Simulation summary

- rock-salt ZnO (space group #225): PET-OMAD-S+D3(BJ) (machine-learned potential) total energy per atom referenced to the wurtzite (B4) structure 69.49 meV atom⁻¹
- zinc-blende CdSe: AM05 (remark: doubtful: it includes the strain energy of another functional's geometry) total energy per atom referenced to the wurtzite (B4) structure -1.14 meV atom⁻¹
- zinc-blende CdTe: MS2 (remark: doubtful: it includes the strain energy of another functional's geometry) total energy per atom referenced to the wurtzite (B4) structure -3.29 meV atom⁻¹
- rock-salt CdS (space group Fm-3m): MS2 total energy per atom referenced to the wurtzite (B4) structure 81.30 meV atom⁻¹
- zinc selenide ZnSe (space group #225): WC (remark: doubtful: it includes the strain energy of another functional's geometry) total energy per atom referenced to the wurtzite (B4) structure 250.7 meV atom⁻¹